When zeta-diiron nitride is calculated with DFT-r2SCAN, the spin polarisation of the current along its most favourable direction is 6 %, the max. AM spin splitting is 0.80 eV, the mean altermagnetic spin-splitting energy ⟨ΔE⟩ is 0.127 eV and the E(lowest non-altermagnetic order) − E(lowest altermagnetic order) is 16.9 meV per magnetic atom.
When MnScO(AsO4) [No. 15] is calculated with r²SCAN+U, the spin polarisation of the current along its most favourable direction is 0.0 %, the max. AM spin splitting is 0.00 eV, the mean altermagnetic spin-splitting energy ⟨ΔE⟩ is 0.000 eV and the E(lowest non-altermagnetic order) − E(lowest altermagnetic order) is -3.2 meV per magnetic atom.
When Lu2Fe2Ga11 [P4/mmm] is calculated with DFT-r2SCAN, the spin polarisation of the current along its most favourable direction is 0.0 %, the max. AM spin splitting is 0.00 eV, the mean altermagnetic spin-splitting energy ⟨ΔE⟩ is 0.000 eV and the E(lowest non-altermagnetic order) − E(lowest altermagnetic order) is -16.2 meV per magnetic atom.
When CuCl2·2H2O [Pmna] is calculated with r²SCAN+rVV10, the spin polarisation of the current along its most favourable direction is 0.0 %, the max. AM spin splitting is 0.00 eV, the mean altermagnetic spin-splitting energy ⟨ΔE⟩ is 0.000 eV and the E(lowest non-altermagnetic order) − E(lowest altermagnetic order) is -2.9 meV per magnetic atom.
We ran r²SCAN+U+rVV10 on Mn4NBr5 [No. 82] and found that its spin polarisation of the current along its most favourable direction is 0.0 %, its max. AM spin splitting is 0.00 eV, its mean altermagnetic spin-splitting energy ⟨ΔE⟩ is 0.000 eV and its E(lowest non-altermagnetic order) − E(lowest altermagnetic order) is 0.0 meV per magnetic atom.
We ran r²SCAN+U on LiTl2CrCl6 [No. 164] and found that its spin polarisation of the current along its most favourable direction is 0.0 %, its max. AM spin splitting is 0.00 eV and its mean altermagnetic spin-splitting energy ⟨ΔE⟩ is 0.000 eV.
When TiCl2F [No. 131] is calculated with r²SCAN+U+rVV10, the spin polarisation of the current along its most favourable direction is 0.0 %, the max. AM spin splitting is 0.00 eV, the mean altermagnetic spin-splitting energy ⟨ΔE⟩ is 0.000 eV and the E(lowest non-altermagnetic order) − E(lowest altermagnetic order) is 0.0 meV per magnetic atom.
When CoVO(PO4) [C2/c] is calculated with r²SCAN+U, the spin polarisation of the current along its most favourable direction is 0.0 %, the max. AM spin splitting is 0.00 eV, the mean altermagnetic spin-splitting energy ⟨ΔE⟩ is 0.000 eV and the E(lowest non-altermagnetic order) − E(lowest altermagnetic order) is -15.9 meV per magnetic atom.
We ran r²SCAN+U on Mn2O(AsO4) [No. 15] and found that its spin polarisation of the current along its most favourable direction is 0.0 %, its max. AM spin splitting is 0.00 eV, its mean altermagnetic spin-splitting energy ⟨ΔE⟩ is 0.000 eV and its E(lowest non-altermagnetic order) − E(lowest altermagnetic order) is -0.7 meV per magnetic atom.
We ran DFT-r2SCAN on KIrCl2F4 [No. 132] and found that its spin polarisation of the current along its most favourable direction is 0.0 %, its max. AM spin splitting is 0.00 eV, its mean altermagnetic spin-splitting energy ⟨ΔE⟩ is 0.000 eV and its E(lowest non-altermagnetic order) − E(lowest altermagnetic order) is -15.9 meV per magnetic atom.
We ran r²SCAN+U on calcium manganese pyrophosphate [No. 2] and found that its spin polarisation of the current along its most favourable direction is 0.0 %, its max. AM spin splitting is 0.00 eV and its mean altermagnetic spin-splitting energy ⟨ΔE⟩ is 0.000 eV.
When RbFe2S3 [No. 63] is calculated with DFT-r2SCAN, the spin polarisation of the current along its most favourable direction is 0.0 %, the max. AM spin splitting is 0.00 eV, the mean altermagnetic spin-splitting energy ⟨ΔE⟩ is 0.000 eV and the E(lowest non-altermagnetic order) − E(lowest altermagnetic order) is -2.4 meV per magnetic atom.
We ran r²SCAN+U on cobalt orthosilicate [No. 227] and found that its spin polarisation of the current along its most favourable direction is 0.0 %, its max. AM spin splitting is 0.00 eV and its mean altermagnetic spin-splitting energy ⟨ΔE⟩ is 0.000 eV.
When CsVBr3 [No. 194] is calculated with r²SCAN+U+rVV10, the spin polarisation of the current along its most favourable direction is 0.0 %, the max. AM spin splitting is 0.00 eV, the mean altermagnetic spin-splitting energy ⟨ΔE⟩ is 0.000 eV and the E(lowest non-altermagnetic order) − E(lowest altermagnetic order) is -0.6 meV per magnetic atom.
We ran DFT-r2SCAN on BaY2CuO5 [Pnma] and found that its spin polarisation of the current along its most favourable direction is 0.0 %, its max. AM spin splitting is 0.00 eV, its mean altermagnetic spin-splitting energy ⟨ΔE⟩ is 0.000 eV and its E(lowest non-altermagnetic order) − E(lowest altermagnetic order) is -3.0 meV per magnetic atom.
We ran r²SCAN+U on alpha-chromium phosphate and found that its spin polarisation of the current along its most favourable direction is 0.0 %, its max. AM spin splitting is 0.00 eV, its mean altermagnetic spin-splitting energy ⟨ΔE⟩ is 0.000 eV and its E(lowest non-altermagnetic order) − E(lowest altermagnetic order) is -2.6 meV per magnetic atom.